According to harmonic transition-state theory on optB88-vdW//rev-vdW-DF2, the formation of 2 OH* from H2O* and O* on the Hf/N-terminated (100) facet of HfN (remark: the same calculation in rev-vdW-DF2 missed its lab check on barriers) has a log10 of the forward rate constant in s⁻¹ (200 °C, per site at unit coverages) of 9.5, a log10 of the forward rate constant in s⁻¹ (300 °C, per site at unit coverages) of 10.0, a log10 of the forward rate constant in s⁻¹ (400 °C, per site at unit coverages) of 10.3 and a log10 of the backward rate constant in s⁻¹ (300 °C, per site at unit coverages) of -4.6.

According to harmonic transition-state theory on rev-vdW-DF2, the decomposition of surface-bound CHC(CF3)O to surface-bound CC(CF3)O and hydrogen adatom on Ir(100) (remark: this method missed its lab check on barriers) has a log10 of the forward rate constant in s⁻¹ (200 °C) of 4.6, a log10 of the forward rate constant in s⁻¹ (300 °C) of 6.1, a log10 of the forward rate constant in s⁻¹ (400 °C) of 7.2 and a log10 of the backward rate constant in s⁻¹ (300 °C, per site at unit coverages) of 6.6.

According to harmonic transition-state theory on RPBE//rev-vdW-DF2, the reaction (CH3)2NNH2* → N(CH3)2* + NH2* on Ru(0001) precovered with 1.9 chd per nm² (1.59 nm² cell, chd: 1,3-cyclohexadiene) (remark: may be too fast, as any rise to the separated fragments isn't counted; the reactant is unbound in this method, so this means little) has a log10 of the forward rate constant in s⁻¹ (200 °C) of 10.4, a log10 of the forward rate constant in s⁻¹ (300 °C) of 10.9 and a log10 of the forward rate constant in s⁻¹ (400 °C) of 11.3.

According to harmonic transition-state theory on r2SCAN+rVV10//rev-vdW-DF2, the reaction SiH4* → SiH3* + H* on Si-terminated MnP-type RhSi(011) (axes b < a < c) precovered with 4.4 CH2CHCH2 per nm² (1.58 nm² cell) (remark: the same calculation in rev-vdW-DF2 missed its lab check on clean surfaces' barriers; the saddle has no imaginary mode on a rigid slab; the saddle is mainly another motion than the bond's breaking) has a log10 of the forward rate constant in s⁻¹ (200 °C) of 2.7, a log10 of the forward rate constant in s⁻¹ (300 °C) of 4.0, a log10 of the forward rate constant in s⁻¹ (400 °C) of 5.0, a log10 of the backward rate constant in s⁻¹ (300 °C, per site at unit coverages) of -4.3 and a log10 of the reaction probability per collision from the gas (300 °C, if the layer doesn't block it) of -8.0.

According to harmonic transition-state theory on optB88-vdW//rev-vdW-DF2, adsorbed CH3CH(CH3)NCHCH3 → adsorbed CH3CH(CH3)NCCH3 + adsorbed H on η2-CuAl(001) with Al/Cu termination, lattice axes labelled so that b < c < a (remark: the same calculation in rev-vdW-DF2 missed its lab check on barriers) has a log10 of the forward rate constant in s⁻¹ (200 °C) of 10.0, a log10 of the forward rate constant in s⁻¹ (300 °C) of 10.6, a log10 of the forward rate constant in s⁻¹ (400 °C) of 11.0, a log10 of the backward rate constant in s⁻¹ (300 °C, per site at unit coverages) of 9.2 and a log10 of the reaction probability per collision from the gas (300 °C) of 0.0.

According to harmonic transition-state theory on r2SCAN+rVV10//rev-vdW-DF2, CH2C(CH)NH* → CH2C(CH)N* + H*, Al/Cu-terminated θ-CuAl2(101) (remark: the same calculation in rev-vdW-DF2 missed its lab check on barriers; a pose that displaces a surface atom is lower) has a log10 of the forward rate constant in s⁻¹ (200 °C) of 3.2, a log10 of the forward rate constant in s⁻¹ (300 °C) of 4.9 and a log10 of the forward rate constant in s⁻¹ (400 °C) of 6.1.

At the harmonic transition-state theory on rev-vdW-DF2 level, the RhCl(CO)2* → RhCl(CO)* + CO* step on a mixed Al/Rh-terminated RhAl(110) slab carrying 3.0 co-adsorbed CH3CH(CH2)CH3 per nm² (1.01 nm² cell) (remark: this method missed its lab check on clean surfaces' barriers; may be too fast, as any rise to the separated fragments isn't counted) shows a log10 of the forward rate constant in s⁻¹ (200 °C) of 9.6, a log10 of the forward rate constant in s⁻¹ (300 °C) of 10.3, a log10 of the forward rate constant in s⁻¹ (400 °C) of 10.8 and a log10 of the reaction probability per collision from the gas (300 °C, if the layer doesn't block it) of 0.0.

At the harmonic transition-state theory on optB88-vdW//rev-vdW-DF2 level, the dissociation of adsorbed HI into adsorbed H and I on Al-terminated Ni2Al3(10-11) (remark: the same calculation in rev-vdW-DF2 missed its lab check on barriers; the saddle is mainly another motion than the bond's breaking) shows a log10 of the forward rate constant in s⁻¹ (200 °C) of 12.3, a log10 of the forward rate constant in s⁻¹ (300 °C) of 12.3, a log10 of the forward rate constant in s⁻¹ (400 °C) of 12.3, a log10 of the backward rate constant in s⁻¹ (300 °C, per site at unit coverages) of -7.1 and a log10 of the reaction probability per collision from the gas (300 °C) of 0.0.

According to harmonic transition-state theory on optB88-vdW//rev-vdW-DF2, the elementary step NH3* + I* → NH2* + HI* on Mo(111) (remark: the same calculation in rev-vdW-DF2 missed its lab check on barriers; the barrier may be too low, as DFT didn't follow the whole path; the saddle is mainly another motion than the bond's breaking) has a log10 of the forward rate constant in s⁻¹ (200 °C, per site at unit coverages) of -9.5, a log10 of the forward rate constant in s⁻¹ (300 °C, per site at unit coverages) of -5.5, a log10 of the forward rate constant in s⁻¹ (400 °C, per site at unit coverages) of -2.7 and a log10 of the backward rate constant in s⁻¹ (300 °C, per site at unit coverages) of 9.3.

According to harmonic transition-state theory on r2SCAN+rVV10//rev-vdW-DF2, the reaction SiHCl3* → SiHCl2* + Cl* on Ni-terminated δ-Ni2Si(100) (axes b < a < c) precovered with 2.9 PF3 per nm² (1.05 nm² cell) (remark: the same calculation in rev-vdW-DF2 missed its lab check on clean surfaces' barriers; the layer rearranges into a higher form than its reference, and a lower one may exist; an adsorbed state may be short-lived; it may split as it lands) has a log10 of the forward rate constant in s⁻¹ (200 °C) of 6.4, a log10 of the forward rate constant in s⁻¹ (300 °C) of 7.5 and a log10 of the forward rate constant in s⁻¹ (400 °C) of 8.3.

According to harmonic transition-state theory on optB88-vdW//rev-vdW-DF2, the reaction MoCp2* → Mo(Cp)* + (Cp)* on Si-terminated Mo5Si3(110) (remark: the same calculation in rev-vdW-DF2 missed its lab check on barriers; the barrier may be far too high, as the path may not begin at the reactant's lowest pose; the saddle is mainly another motion than the bond's breaking) has a log10 of the forward rate constant in s⁻¹ (200 °C) of 2.6, a log10 of the forward rate constant in s⁻¹ (300 °C) of 4.6, a log10 of the forward rate constant in s⁻¹ (400 °C) of 6.0 and a log10 of the backward rate constant in s⁻¹ (300 °C, per site at unit coverages) of 0.2.

At the harmonic transition-state theory on optB88-vdW//rev-vdW-DF2 level, cleavage of hydrogen from surface-bound CNH2, with CNH and H both staying adsorbed, on NiAl(100) terminated by aluminum (remark: the same calculation in rev-vdW-DF2 missed its lab check on barriers) shows a log10 of the forward rate constant in s⁻¹ (200 °C) of 5.3, a log10 of the forward rate constant in s⁻¹ (300 °C) of 6.7, a log10 of the forward rate constant in s⁻¹ (400 °C) of 7.6 and a log10 of the backward rate constant in s⁻¹ (300 °C, per site at unit coverages) of -4.0.